First-principles data

| Crystal | System | Functional | Remark | Result |
|---|---|---|---|---|
| bare silicon (111) surface, 2×2 adatom–rest-atom reconstruction | etch step COF2(g) → COF (on 1 Si) + F (on 1 Si) (COF2 breaking its C-F bond), periodic surface cell, 1.54 nm² in area | HSE06-D3(BJ)//r2SCAN+rVV10 | not checked against measurements | E_ads before reaction (negative = bound) -0.26 eV; E(product) − E(separated reactants) -3.33 eV |
| α-cristobalite SiO2(101) slab terminated by 4.9 single Si–OH groups per nm² of surface | etch step (*O)SiF(CH3)2 + HCl(g) → *OH + SiClF(CH3)2(g) (HCl breaking the last Si-O back bond), simulation box with 1.63 nm² in-plane area | HSE06-D3(BJ)//r2SCAN+rVV10 | not checked against measurements | adsorption energy E_ads before reaction (negative = exothermic) -0.41 eV; ΔE_rxn with reactants and products at infinite separation 0.48 eV; energy of the adsorbed products relative to the separated reactants -0.05 eV; desorption energy E_des of the volatile product 0.53 eV |
| (100) germanium with a 2×1 dimer reconstruction and every dimer atom singly H-terminated | etch step (*Ge)2(*GeH)Ge(OCH3) + HF(g) → (*Ge)2GeF(OCH3) + *GeH2 (HF breaking the Ge-Ge dimer bond), simulation box with 1.28 nm² in-plane area | r2SCAN+rVV10 | not checked against measurements | adsorption energy E_ads before reaction (negative = exothermic) -0.61 eV; E(product) − E(separated reactants) -0.59 eV |